{"compound": "zinc-blende silicon carbide", "system": "boron interstitial, N_defect = 1e20 cm^-3, charge state +1, free-carrier scattering omitted", "method": "PBEsol (partly with r2SCAN force constants) + T-matrix and Boltzmann transport", "remark": "the same calculation in r2SCAN missed its lab check on dopants that give free carriers; the defect's scattering is probably a little low; from a small supercell, whose images affect the defect strongly", "⟨τph-def⁻¹⟩ at 2 THz (IFC perturbation only) [ns⁻¹]": 0.085, "⟨τph-def⁻¹⟩ at 3 THz (IFC perturbation only) [ns⁻¹]": 0.49, "⟨τph-def⁻¹⟩ at 4 THz (IFC perturbation only) [ns⁻¹]": 1.9, "⟨τph-def⁻¹⟩ at 6 THz (IFC perturbation only) [ns⁻¹]": 21, "⟨τph-def⁻¹⟩ at 8 THz (IFC perturbation only) [ns⁻¹]": 93, "⟨τph-def⁻¹⟩ at 12 THz (IFC perturbation only) [ns⁻¹]": 99}